When a surface Rh atom (bonded to 9 Rh, and to N of the adsorbate; 0.2 Å above the adsorbate-free surface's top heavy atom) beside intact adsorbed NMe3 on uncovered (111) face of rhodium (areal coverage of 1.01 per square nanometer) is calculated with RPBE ΔSCF on r2SCAN+rVV10 geometries (remark: its lab check passed, but had no case like this), the BE(Rh 3d5/2) relative to the Fermi edge with single-line experimental calibration is 307.07 eV and the Rh 3d5/2 core-level shift with respect to the substrate line is -0.15 eV.